DFT results

Task: estimate the HSE06 hybrid DFT result for AlB2-type MoB₂.
Answer: theoretical energy band gap 0.00 eV
In experiments on it, the band gap is 0 eV (hexagonal, metallic, no gap).

Q: What does optB86b-vdW give for ZrSn2S2Se4 (C2/m) (at 2 GPa) (remark: doubtful: the gap is so narrow that the bands may be crossed or inverted)?
A: The theoretical energy band gap is 0.10 eV.